| Formula | System | Functional | Remark | Work-function modification Δϕ due to the coating [eV] |
|---|---|---|---|---|
| unmodified copper (111) | ordered monolayer of the alkyne C12H5F17 (R-C≡CH → RCC* + ½ H2, R = 1H,1H,2H,2H-perfluorodecyl), packing density 3.04 molecules/nm², 1 per supercell | rev-vdW-DF2 | this kind of calculation missed its lab check; such changes were mostly too negative | -0.42 |